Simulation summary

r2SCAN predicts that interstitial vanadium diffusion in Mo$_2$N in I4$_1$/amd (remark: not checked against measurements; the host's order may not be its lowest; the perfect host can distort, which makes this less sure; the ideal crystal is unstable in this method) has a highest saddle-point energy along the V diffusion path relative to bulk V of 4.72 eV.

PBEsol on r2SCAN geometries gives $\mathrm{Zn_{i}}$ diffusion in Ta in Im$\bar{3}$m (remark: not checked against measurements) a highest saddle-point energy along the Zn diffusion path relative to bulk Zn of 4.35 eV.

optB86b-vdW on r2SCAN geometries gives V migration by the interstitial mechanism in TaN in P-62m (remark: not checked against measurements; may not be converged with the cell's size) a highest saddle-point energy along the V diffusion path relative to bulk V of 8.68 eV.

r2SCAN gives Sb migration by the interstitial mechanism in MoSi2 in I4/mmm (remark: not checked against measurements; may not be converged with the cell's size) a highest saddle-point energy along the Sb diffusion path relative to bulk Sb of 10.55 eV.